We ran r2SCAN meta-GGA on Rb3MgH5 (I4/mcm) and found that its root mean square atomic displacement (Rb, ∥ c, 298 K) is 0.172 Å, its u_rms,⊥c(Rb, 298 K) is 0.168 Å, its root mean square atomic displacement (Mg, ∥ c, 298 K) is 0.130 Å, its u_rms,⊥c(Mg, 298 K) is 0.153 Å, its root mean square atomic displacement (H, ∥ c, 298 K) is 0.239 Å and its u_rms,⊥c(H, 298 K) is 0.246 Å.

When monoclinic Li2Co(SO4)2 (calculated at 600 K) is calculated with r2SCAN+U, the κL,a is 1.9 W/(m·K), the lattice thermal conductivity along the b axis is 1.5 W/(m·K) and the c-axis lattice thermal conductivity is 1.9 W/(m·K).

When Ca2Bi2O2S3 (C2/m) is calculated with r2SCAN meta-GGA, the √⟨u²⟩ per Cartesian component for Ca at 298 K is 0.097 Å, the √⟨u²⟩ per Cartesian component for Bi at 298 K is 0.093 Å, the √⟨u²⟩ per Cartesian component for O at 298 K is 0.097 Å and the √⟨u²⟩ per Cartesian component for S at 298 K is 0.124 Å.

When DyNiBi (F-43m) is calculated with r2SCAN meta-GGA, the upper limit of the phonon spectrum is 179 cm⁻¹, the ωLO,max at Γ is 177 cm⁻¹, the mean phonon frequency is 122 cm⁻¹, the TD derived from the average phonon frequency is 234 K, the max. phononic bandgap width is 0 cm⁻¹ and the zero-point energy (ZPE) is 22.7 meV/atom.